DFT results

AlSb, neutral point defect Al_Sb, cell size N_atoms = 32 / HSE06+D3(BJ) (remark: doubtful) / total spin moment per cell 2 μ_B
β-Ge3N4 [P63/m], neutral point defect Va_N (site 1 of 2), cell size N_atoms = 28 / PBEsol (remark: doubtful) / total spin moment per cell 0.486 μ_B / largest local magnetic moment (spin contribution) 0.039 μ_B
CsKBrI [Pmm2], neutral Br vacancy, under +1% of biaxial strain in the (100) plane (on the ordered crystal's own axes), 32-atom cell / r2SCAN (remark: doubtful) / total spin moment per cell 1 μ_B
WNbCsO6 [Imma], neutral point defect Va_O (next to 2 Nb), cell size N_atoms = 36 / vdW-DF-cx (remark: doubtful) / total spin moment per cell 1.985 μ_B
InP, neutral point defect Va_P, cell size N_atoms = 32 / PBE (remark: doubtful) / total spin moment per cell 0.324 μ_B / largest local magnetic moment (spin contribution) 0.013 μ_B
ordered W0.5Mo0.5Se2, neutral point defect Va_W in a sheet, cell size N_atoms = 36 / PBE (remark: doubtful) / total spin moment per cell 0.000 μ_B
SnGeSi10 [Cm], neutral point defect Va_Si (site 2 of 6), cell size N_atoms = 36 / SCAN (remark: doubtful) / total spin moment per cell 0.245 μ_B / largest local magnetic moment (spin contribution) 0.042 μ_B
half-Heusler BiPtGd, point defect Sn_Bi, 1 out of 8 / PBEsol (remark: doubtful) / total spin moment per cell 56.33 μ_B / largest local magnetic moment (spin contribution) 6.824 μ_B
Ti2Pt2GeSi [P-4m2], Au substituting for Pt, 1 in 16 / PBEsol (remark: doubtful: the moment doesn't fit the electron count, so bands are partly filled on this k-mesh) / total spin moment per cell 0.728 μ_B / largest local magnetic moment (spin contribution) 0.064 μ_B
MgO, point defect Bi_Mg, 1 out of 16 / PW91 (remark: doubtful: the moment doesn't fit the electron count, so bands are partly filled on this k-mesh) / total spin moment per cell 0.597 μ_B / largest local magnetic moment (spin contribution) 0.119 μ_B
Nb2Ba4O9 [P63/m], point defect La_Ba (site 3 of 3), 1 out of 8 / LDA (remark: doubtful) / total spin moment per cell 0.006 μ_B / largest local magnetic moment (spin contribution) 0.001 μ_B
Sr2Co2O5 [P4/mmm], neutral Sr vacancy, 36-atom cell / SCAN / total spin moment per cell 23.6 μ_B / largest local magnetic moment (spin contribution) 2.489 μ_B
ordered In0.5Ga0.5S0.75Se0.25 [P3m1], neutral point defect Va_Ga (site 2 of 2), cell size N_atoms = 32 / PBE+D3(BJ) (remark: doubtful: the moment doesn't fit the electron count, so bands are partly filled on this k-mesh) / total spin moment per cell 0.560 μ_B / largest local magnetic moment (spin contribution) 0.047 μ_B
Zr3SiO8 [Cmmm], point defect Sb_Zr (site 2 of 2), 1 out of 6 / HSE06 (remark: doubtful) / total spin moment per cell 0.000 μ_B / largest local magnetic moment (spin contribution) 0.000 μ_B
ordered AlAs0.2Sb0.8 [R3m], point defect Sn_Sb (site 4 of 4), 1 out of 16 / PBEsol (remark: doubtful: the moment doesn't fit the electron count, so bands are partly filled on this k-mesh) / total spin moment per cell 0.556 μ_B / largest local magnetic moment (spin contribution) 0.093 μ_B
Hg3Cd3S2Se4 [P3m1], neutral point defect Va_Hg (site 1 of 3), cell size N_atoms = 36 / PBEsol (remark: doubtful: the moment doesn't fit the electron count, so bands are partly filled on this k-mesh) / total spin moment per cell 0.887 μ_B / largest local magnetic moment (spin contribution) 0.103 μ_B
LaAgF4 [R-3m], neutral Ag vacancy, 24-atom cell / HSE06@PBE (remark: doubtful) / total spin moment per cell 1 μ_B / largest local magnetic moment (spin contribution) 0.227 μ_B
ordered In0.2Al0.8P [Cm], neutral point defect Va_Al (site 2 of 4), cell size N_atoms = 30 / LDA (remark: doubtful: the moment doesn't fit the electron count, so bands are partly filled on this k-mesh) / total spin moment per cell 1.374 μ_B / largest local magnetic moment (spin contribution) 0.409 μ_B
ordered GaSe0.5S0.5 [P-3m1], neutral point defect Va_Ga (next to 1 Ga and 3 Se), cell size N_atoms = 32 / PBE+D3(BJ) (remark: doubtful: the moment doesn't fit the electron count, so bands are partly filled on this k-mesh) / total spin moment per cell 0.778 μ_B / largest local magnetic moment (spin contribution) 0.122 μ_B
zincblende ZnS [F-43m], point defect Ag_Zn, 25% Ag-doped / PBE (remark: doubtful) / total spin moment per cell 0.312 μ_B / largest local magnetic moment (spin contribution) 0.065 μ_B
HfZr2Ba3O9 [P-3m1], point defect In_Ba (site 2 of 2), 1 out of 6 / PBE (remark: doubtful: the moment doesn't fit the electron count, so bands are partly filled on this k-mesh) / total spin moment per cell 0.875 μ_B / largest local magnetic moment (spin contribution) 0.335 μ_B
Mg2SrAs2 [P-3m1], point defect In_Mg, -3% biaxial strain in the (0001) plane (indexed on the ordered cell), 25% In doping / WC (remark: doubtful: the moment doesn't fit the electron count, so bands are partly filled on this k-mesh) / total spin moment per cell 0.511 μ_B / largest local magnetic moment (spin contribution) 0.075 μ_B
SiGe11 [P3m1], In substituting for Si, 1 in 4 / PBE (remark: doubtful: the moment doesn't fit the electron count, so bands are partly filled on this k-mesh) / total spin moment per cell 0.552 μ_B / largest local magnetic moment (spin contribution) 0.025 μ_B
GaAl2N3 [P3m1], Cd substituting for Ga, 1 in 4 / RPBE (remark: doubtful) / total spin moment per cell 1 μ_B